crystal; symmetry; case; theory; lowest optical phonon at the zone centre (negative if imaginary) [cm⁻¹]
AlFe; Imma; +1% biaxial strain in the (001) plane; PET-OMat-S (machine-learned potential); 156.7
Cu2Mo; R-3m; -; PET-MAD-S 1.6 (machine-learned potential); 82.81